Simulation summary

1. third transition state in the aqueous cleavage of the Si-Ge bond of SiH2(GeH3)-GeH3 (a cluster model of SiGe) by HF with H3O⁺, 3 further explicit waters, etchant at 1 mol/L, its parts already together, associative path; at this point: 2 H transfers: B3LYP-D4/C-PCM length of the Si–Ge bond to the leaving group 3.686 angstrom, imaginary frequency (absolute value) 935 1/cm
2. the second transition state in the aqueous oxidation of the Si-Ge bond of SiH2(GeH3)-GeH3 (a cluster model of SiGe) by HO2⁻, no further explicit waters, etchant at 1 mol/L, multistep oxidation; at this point: Ge-O forms, Si-Ge breaks and O-O breaks: B3LYP-D4/C-PCM length of the Si–Ge bond to the leaving group 2.584 angstrom, imaginary frequency (absolute value) 423 1/cm
3. intermediate in the aqueous oxidation of the Si-Ge bond of SiH2(OH)-GeH3 (a cluster model of SiGe) by H2O2 with NH3, 3 further explicit waters, etchant at 1 mol/L, its parts already together, multistep oxidation; at this point: adduct: B3LYP-D4/C-PCM length of the Si–Ge bond to the leaving group 2.423 angstrom